DFT results

crystal	case	method	remark	E<sub>B</sub>(Ir 4f7/2) (E<sub>F</sub> = 0, calibrated to one experimental line) [eV]	E<sub>B</sub>(Ir 4f7/2) − E<sub>B</sub>(substrate Ir 4f7/2) [eV]
Ir(111)-(2×2) with 0.25 ML of O in fcc sites	surface Ir atom (bonded to 9 Ir, and to Cl of the adsorbate; 1.2 Å below the adsorbate-free surface's top heavy atom; one of 2 alike) beside intact adsorbed SnCl4, θ = 0.98 nm⁻²	RPBE ΔSCF on r2SCAN+rVV10 geometries	its lab check passed, but had no case like this; at best metastable, as a reacted form is lower	60.49	-0.32